| formula | space group | system | functional | remark | result |
|---|---|---|---|---|---|
| Rb2PdBr4Cl2 | I4/mmm | - | HSE06 | - | atomic volume 31.9 Å3/atom |
| InGaNAs(010) surface | Cm | 9.2-Å-thick slab | HSE06 | - | calculated band-gap energy 0.31 eV |
| Fe2Co3Pd3(11-20) surface | P3m1 | 5.3-Å-thick slab | HSE06 | - | total magnetic moment per atom 1.69 μ_B/atom |
| CaYAgS3(001) surface | P21/m | 8.8-Å-thick slab | r2SCAN+SOC | doubtful: it includes the strain energy of another functional's geometry | specific surface energy 0.47 J/m² |
| Ir2Ni | Pnma | (001) surface, 7.9 Å film | PBEsol | - | specific surface energy 2.80 J/m² |
| LaCu4Ga6 | P-6m2 | Pb substituting for Ga (12-fold site), 1 in 18 | r²SCAN | - | density of states within about 0.4 eV of the Fermi energy 0.313 states/eV per atom |
| TiV3(001) surface | Cmcm | 6.3-Å-thick slab | r²SCAN | - | calculated band-gap energy 0.00 eV |
| Sr3PtAlIn2Sn2 | Amm2 | - | HSE06 | doubtful: it includes the strain energy of another functional's geometry | E_mix (ref. Sr3PtIn3Sn2 and Sr3PtAl3Sn2, both P-62m) -0.461 meV per atom |
| Mg2ZnCdTeSe3 | Cm | - | WC | - | directional harmonic mean hole mass ⟨1/m_h*⟩⁻¹ 0.413 m_0 |
| LiCu2TaSe2S2 | P2 | - | LDA | doubtful: it includes the strain energy of another functional's geometry | formation energy per atom -0.74 eV atom⁻¹ |
| V8Mo4Cr(100) surface | C2/m | 8.5-Å-thick slab | HSE06 | - | WF 3.89 eV |
| PtS2 | - | neutral Pt-on-S antisite in a sheet, 36-atom cell, S-rich | PET-OMAD-S (machine-learned potential) | - | energy of formation 3.89 eV |